Simulation summary

* Nb2W3Mo2 (C2/m), (100) surface, 4.9 Å film: DFT-PBEsol WF 3.99 eV
* delta-AuSn (P63/mmc), (10-10) surface, 15.3 Å film: DFT-PBE WF 4.14 eV